DFT results

Compound & Symmetry & Case & Method & Remark & Result & experimental value \\
\hline
SnSi5 & P3m1 & (11-20) surface, 8.0 Å film, hydrogen-capped & DFT-r2SCAN & - & calculated E$_{gap}$ 1.40 eV & - \\
NiSi2 & Fm-3m & As substituting for Si, 1 in 16 & DFT-r2SCAN & - & substitution energy 0.92 eV & - \\
GaLi$_2$ & - & thin film exposing the (010) face, ~9 Å thick, outermost Li replaced by Pd & DFT-PBEsol & - & E$_{vac}$ − E$_F$ 4.34 eV & - \\
GeSiCSn & P3m1 & neutral Sn vacancy, 36-atom cell, from the pure elements & DFT-PBEsol & - & E$_f$ 3.28 eV & - \\
C$_3$Ge$_2$Si$_3$Sn$_2$ & P3m1 & $\mathrm{P_{Sn}}$ center (3-fold site), 1-in-6 replacement & DFT-PBE & - & substitution energy 0.93 eV & - \\
Cr2MoSi & Ama2 & - & DFT-PBEsol & doubtful: it includes the strain energy of another functional's geometry & formation energy from the elements -0.33 eV/atom & - \\
CoMnNi$_6$ & P4/mmm & $\mathrm{Va_{Co}}$ (q = 0) center, 32-atom supercell, elemental reference states & MACE-MPA-0 (machine-learned potential) & - & E$_f$ 1.27 eV & - \\
AlAs$_2$Ga & P3m1 & (11-20)-oriented surface, slab thickness = 10.0 Å & HSEsol & - & conduction band minimum below the vacuum level 3.81 eV & - \\
scandium orthotantalate & I-4m2 & (100)-oriented surface, slab thickness = 7.8 Å & DFT-r2SCAN & - & VBM depth below vacuum 7.35 eV & - \\
GaSSeTl & - & $\mathrm{Cd_{Tl}}$ center in a sheet, 11.1% Cd-doped & DFT-PBE & - & distance between the outermost atomic planes 5.218 Å; avg. dopant–NN distance (4 neighbors) 2.638 Å; ΔA$_{atom}$/A$_{atom}$ -1.785 % & - \\
Al3Co & Pm-3m & - & DFT-PBEsol & - & ρ 4.361 g/cc; average nearest-neighbor distance ⟨d$_{NN}$⟩ 2.660 Å; a-axis length 3.762 Å; average bond length from Al to its 12 closest atoms 2.660 Å; average bond length from Co to its 12 closest atoms 2.660 Å & - \\
GaAl2N3 & P-3m1 & S substituting for N (site 4 of 4), 1 in 24 & DFT-PBE & - & a-axis length 2.955 Å; c lattice constant 14.56 Å; avg. dopant–NN distance (6 neighbors) 2.276 Å; change in average atomic volume 3.555 % & - \\
CoFe$_2$Ni & P4/mmm & (110)-oriented surface, slab thickness = 3.6 Å & DFT-PBE & - & specific surface energy 2.30 J m-2 & - \\
Ag$_2$CuSn & P2$_1$/m & (010)-oriented surface, slab thickness = 9.1 Å & DFT-PBEsol & - & specific surface energy 0.81 J m-2 & - \\
manganese monophosphide & Pnma & (100)-oriented surface, slab thickness = 5.2 Å & DFT-r2SCAN & doubtful & DOS near E$_F$ (about ±0.2 eV) 0.671 states/eV per atom & - \\
rutile ruthenium oxide & - & (100)-oriented surface, slab thickness = 11.2 Å & DFT-r2SCAN & doubtful: it includes the strain energy of another functional's geometry & specific surface energy 1.72 J m-2 & - \\
barium hafnium sulfide & I4/mcm & $\mathrm{Va_{S}}$ (q = 0) center (6-fold site), 30-atom supercell & DFT-r2SCAN & - & average nearest-neighbor outward relaxation at the defect site 0.251 Å; displacement d$_{max}$ of the most displaced host atom 0.251 Å & - \\
PtSe$_8$Sn$_2$Zr & P2/m & 2D sheet, layer count 1 & PET-MAD-S 1.6+D3(BJ) (machine-learned potential) & - & formation energy from the elements -0.60 eV/atom & - \\
Ge$_2$O$_8$SiW & Immm & $\mathrm{Va_{O}}$ (q = 0) center (next to 2 Ge and 1 W), 24-atom supercell & DFT-PBE & - & average nearest-neighbor outward relaxation at the defect site -0.127 Å; displacement d$_{max}$ of the most displaced host atom 0.701 Å & - \\
HfSSe & P3m1 & $\mathrm{Br_{S}}$ center, 1-in-9 replacement & DFT-r2SCAN & - & calculated max. energy gap near E$_F$ 0.949 eV; calculated occupied-unoccupied gap 0.000 eV & - \\
Br$_3$Cl$_2$Cr$_2$I & - & 2D sheet & MACE-MPA-0 (machine-learned potential) & doubtful: the cell and its end members may not have kept one structure & enthalpy of mixing from the two-dimensional end members Cr$_2$Cl$_3$Br$_3$ and Cr$_2$I$_3$Br$_3$ of the same structure type 2.620 meV per atom & - \\
GaAl4As3Sb2 & Cm & neutral Al interstitial, 30-atom cell, from the pure elements & PBE+D3 & doubtful: it includes the strain energy of another functional's geometry & E$_f$ 2.45 eV & - \\
magnesium molybdate & Cmcm & - & SevenNet-l3i5 (machine-learned potential) & - & VRH shear modulus G 34.42 GPa; isotropic Young's modulus in the Voigt–Reuss–Hill (VRH) scheme 85.50 GPa; Γ-point frequency of the computational cell's topmost phonon branch 920.0 cm-1 & - \\
wurtzite GaP & P63mc & (10-10) surface, 10.0 Å film & HSE06@PBE & - & VBM depth below vacuum 5.67 eV & GaP (F-43m): ionisation energy 6.05 eV \\
HfN$_2$Zr & P-6m2 & $\mathrm{Zr_{Hf}}$ (q = 0) center, -1.2% biaxial strain in the (0001) plane, 36-atom supercell & DFT-PBEsol & - & DOS near E$_F$ (about ±0.4 eV) 0.257 states/eV per atom & - \\
AuAlTe2 & Cm & - & DFT-PBEsol & - & volume 30.2 Å3/atom & - \\
AlGaMn$_2$ & Pmmm & - & DFT-PBE & - & bulk modulus K 131 GPa & - \\
B2 NiMn & Pm-3m & (110) surface, 10.1 Å film & DFT-PBEsol & - & DOS near E$_F$ (about ±0.2 eV) 0.617 states/eV per atom; spin polarization near the Fermi level -27.02 %; largest on-site spin moment 3.671 Bohr magnetons & - \\
HfS$_6$TaZr & - & 2D sheet & DFT-PBE & - & a-axis length 3.551 Å; b-axis length 18.52 Å; distance between the outermost atomic planes 2.999 Å & - \\
Nb$_2$SSe$_7$W$_2$ & Pm & - & r2SCAN+rVV10 & doubtful: it includes the strain energy of another functional's geometry & formation energy from the elements -0.82 eV/atom & - \\
thenardite (anhydrous sodium sulfate) & Fddd & (001)-oriented surface, slab thickness = 6.2 Å & DFT (LDA) & - & conduction band minimum below the vacuum level 2.82 eV & - \\
AlIn$_2$PSb$_2$ & P3m1 & (11-20)-oriented surface, slab thickness = 8.7 Å & DFT-PBEsol & - & VBM depth below vacuum 4.87 eV & - \\